1. aluminum monoxide (AlO) (space group No. 44), -1% (010) biaxial strain: DFT (r2SCAN) mean atomic volume 14 Å3/atom
2. GeSSe (space group No. 46): r²SCAN+D3(BJ) hole effective mass (harmonic mean over directions) 1.823 m0
3. Mg-La-Zr compound Mg$_3$LaZr$_2$ (space group No. 123): DFT (r2SCAN) mass per unit volume 4.448 g/cm^3, average nearest-neighbor distance 3.163 Å, a-axis lattice constant 3.241 Å, lattice parameter c 14.01 Å, average distance from the Zr site to its 13 nearest neighbors 3.266 Å
4. sodium yttrium lanthanum telluride (Na$_2$YLaTe$_4$) (space group No. 10): DFT (PBEsol) average distance from the La site to its 6 nearest neighbors 3.175 Å
5. Zn2TeSO8 (space group P-4m2): DFT (r2SCAN) heat of formation -1.3 eV per atom
6. β-dichromium nitride, 16 GPa: DFT (r2SCAN) a-axis lattice constant 4.689 Å, lattice parameter c 4.321 Å, mass per unit volume 7.146 g/cm^3, average nearest-neighbor distance 1.887 Å, shortest N nearest-neighbour distance 1.880 Å, longest N–X distance (X = first-shell neighbor) 1.910 Å [experiment: Cr2N (hexagonal, P-31m) at ambient pressure: a = 4.796, c = 4.47 Å, density = 6.51 g/cm³ (theoretical density)]
7. Au-Sn compound Au$_3$Sn (space group No. 225): TM DOS within ~0.2 eV of E$_F$ 0.257 states/eV per atom, average Fermi velocity 9.295 10⁵ m/s
8. Mn-Rh-Cu compound MnRh$_5$Cu$_2$ (space group No. 139): r²SCAN+rVV10 net spin moment 0.3 Bohr magnetons per atom
9. ZrAs$_2$O$_6$F$_2$ (space group No. 164), under uniaxial strain of +2.4% in the [0001] direction: HSE06+D3 mean atomic volume 16 Å3/atom
10. Cd3Pb2Se5 (space group Imm2): PET-OMAD-S (machine-learned potential) lowest optical phonon frequency at Γ (imaginary shown as negative) 15.11 1/cm
11. NaBi2 (space group Fd-3m): MACE-MPA-0 (machine-learned potential) VRH shear modulus G 7.14 GPa, E$_{VRH}$ 19.88 GPa, elastic tensor component C$_{11}$ 36.16 GPa, elastic tensor component C$_{12}$ 27.82 GPa, elastic tensor component C$_{44}$ 10.24 GPa, Hill-averaged Poisson ratio 0.392
12. sodium calcium iridium hydride (NaCaIrH$_6$) (space group No. 131): RPA@r²SCAN heat of formation -0.6 eV per atom
13. Al2IBr (space group C2/m): r²SCAN-L hole effective mass (harmonic mean over directions) 0.304 m0
14. lithium strontium silver phosphide (LiSr$_2$AgP$_2$) (space group No. 38): DFT (r2SCAN) mean atomic volume 23 Å3/atom
15. Sc-Ag-Li compound Sc$_5$Ag$_4$Li (space group No. 123): r²SCAN+D3(BJ) mean atomic volume 20 Å3/atom
16. Co-Pt compound Co$_7$Pt (space group No. 42): PET-OMat-S (machine-learned potential) lowest optical phonon frequency at Γ (imaginary shown as negative) 109.9 1/cm
17. Hf-Co-Ga compound Hf$_3$Co$_4$Ga (space group No. 123): BLYP (remark: doubtful: it includes the strain energy of another functional's geometry) heat of formation -0.3 eV per atom
18. B$_2$Al$_4$P$_3$Sb$_3$ (space group No. 115): hybrid DFT (HSE06) CBM effective mass 0.24 m0
19. Pd-Ag-Sn compound Pd$_{12}$Ag$_3$Sn (space group No. 123): DFT (PBEsol) mass per unit volume 11.77 g/cm^3, average nearest-neighbor distance 2.768 Å, a-axis lattice constant 3.948 Å, lattice parameter c 15.57 Å, average distance from the Pd site to its 12 nearest neighbors 2.778 Å
20. Nb-Mo-Ru compound Nb$_3$MoRu$_2$ (space group No. 123), +1% (001) biaxial strain: DFT (PBEsol) DOS within ~0.2 eV of E$_F$ 0.798 states/eV per atom, strain energy 3.488 meV per atom, average in-plane stress (tensile positive) 4.049 GPa
21. Mn-Fe-Ni compound MnFe$_3$Ni$_{12}$ (space group No. 123), under uniaxial strain of +1% in the [110] direction: DFT (r2SCAN) net spin moment 1.3 Bohr magnetons per atom
22. L12 TiCo3 (space group Pm-3m), +0.8% uniaxial strain along [111]: CHGNet 0.3.0 (machine-learned potential) strain energy 0.336 meV per atom, σ$_{uniaxial}$ (tensile > 0) 1.123 GPa
23. MgCd$_3$Se$_3$Te (space group No. 25): DFT (r2SCAN) mean atomic volume 24 Å3/atom
24. barium tin arsenide (BaSnAs) (space group No. 11): AM05 (remark: doubtful) DOS within ~0.2 eV of E$_F$ 0.533 states/eV per atom